formula & space group & case & method & remark & result \\
\hline
amorphous InGaZnO4 of low density (4.75 g/cm³) & - & Ga atom (bonded to 4 O; 3.69 Å from the defect) at an O vacancy holding two H (charge 0; as two H on metals; the missing O was bonded to 2 In and 1 Zn; nearest metals In at 2.1 Å, In at 2.5 Å, Zn at 2.5 Å, Zn at 2.6 Å and Zn at 3.7 Å) & r2SCAN meta-GGA & such values missed their lab check; a learned potential made the glass & C_Q (e²qQ/h) of ⁷¹Ga 10.1 MHz; quadrupolar asymmetry parameter η_Q 0.16 \\
TiN(332) & Fm-3m & off-axis (111) (N termination), non-reconstructed, step termination of lowest PBEsol energy at midpoint μ, min. coordination 3 at N, nitrogen deficiency of 0.67 atoms/period after accounting for bulk and terraces & LDA on rescaled PBEsol geometries & not checked against measurements & surface energy per unit area (chemical potentials midway between the pure elements' limits) 3.8 J/m^2 \\
a-In2O3 & - & O atom (bonded to 3 In at 2.07 to 2.15 Å), quenched structure 4, no defects & LAK on r2SCAN geometries & such values missed their lab check; a learned potential made the glass & ¹⁷O QCC (C_Q) 4.48 MHz \\
amorphous In-Ga oxide (In:Ga = 1:5) & - & O atom (bonded to 1 In and 2 Ga; 2.48 Å from the defect) at an O vacancy holding two H (charge 0; as two H on metals; the missing O was bonded to 3 Ga; nearest metals Ga at 2.0 Å, Ga at 2.0 Å, Ga at 2.5 Å, Ga at 3.2 Å and Ga at 3.6 Å) & r2SCAN meta-GGA & not checked against measurements; a learned potential made the glass; with the core hole its sign may differ & O 1s binding energy shift in the initial-state approximation, relative to the O mean in the pristine film 0.24 eV; initial-state O 1s core-level shift (CLS) from the same atom's binding energy in the pristine structure -0.11 eV \\
a-Ta2O5 with a surface OH coverage of 4.7 per nm² & - & HfCl4 adsorbed on a full inhibitor layer of aniline (bound by aniline + OH* → C6H6N* + H2O; 3.9 per nm²), less one molecule per cell,, 1.27 nm² of surface per supercell & transition-state theory on ωB97M-V//r2SCAN+rVV10 & not checked against measurements; one patch of a glass that a learned potential made; the slab has a lower form; with estimated vibrations & Arrhenius E_a for molecular desorption at 250 °C 1.31 eV; log10[k_des,mol (s⁻¹)] at 150 °C 2.1; log10[k_des,mol (s⁻¹)] at 250 °C 5.1; log10[k_des,mol (s⁻¹)] at 350 °C 7.1 \\
CF3CO → CF3C + O (gas phase) & - & parent molecule: trifluoroacetyl radical & B2GP-PLYP-D3(BJ)//ωB97X-D3(BJ) & not checked against measurements & bond dissociation energy at 0 K 8.04 eV \\
amorphous In-Ga-Zn oxide (In:Ga:Zn = 10:1:1) & - & In atom (bonded to 5 O; 2.81 Å from the defect) at interstitial H (charge -1; as a hydroxyl; nearest metals In at 2.6 Å, In at 2.6 Å, In at 2.8 Å, In at 2.9 Å and In at 3.0 Å) & LAK on r2SCAN geometries & such values missed their lab check, which had only other elements; a learned potential made the glass; it may ionize in a larger cell; metals trap two of the electrons, and in HSE06 such forms are almost never as stable as charge +1; includes a lasting rearrangement of the glass & indium-115 quadrupolar coupling C_Q 155 MHz \\
splitting of adsorbed TaNF3 into adsorbed TaNF2 and one fluorine adatom on the nitrogen-terminated (10-11) plane of epsilon-phase TaN & - & - & r2SCAN+rVV10//rev-vdW-DF2 & the same calculation in rev-vdW-DF2 missed its lab check & transition-state energy relative to the adsorbed reactant 0.59 eV \\
gaseous nPrOH & - & name: 1-propanol & B2GP-PLYP-D3(BJ)//ωB97X-D3(BJ) & - & ionisation energy (vertical) 10.67 eV; adiabatic ionization potential 9.77 eV \\
6-atom ruthenium nucleus on the surface of monolayer MoSe2 & - & lowest-energy structure found, unreacted with the surface & rev-vdW-DF2 & the same calculation in r2SCAN+rVV10 missed its lab check; its magnetic state differs between methods & cluster binding energy per atom vs. separated adatoms on the surface (positive = bound) 1.60 eV; binding energy of one atom to the rest of the adsorbed cluster, relative to an isolated adatom (positive if bound) 2.46 eV; energy per atom relative to the bulk metal 2.76 eV; per-atom atomisation energy of the adsorbed cluster into gas-phase atoms, leaving the clean slab 4.40 eV; E_3 + E_3 − E_N (adsorbed clusters, N the total number of atoms) 4.03 eV \\
α-quartz GeO2 & P3121 & carbon interstitial defect & HSE06 hybrid DFT & a lower state may be missing; the host's gap may be too narrow; this method missed its lab check & (+2/0) defect level above the top of the valence band 2.85 eV; (+2/0) defect level below the bottom of the conduction band 2.99 eV \\
SiHCH2CHCH2* → CH2CHCH2* + SiH* on Ni-terminated δ-Ni2Si(100) (lattice parameters b < a < c) & - & - & rev-vdW-DF2 & this method missed its lab check & transition-state energy relative to the adsorbed reactant 0.66 eV \\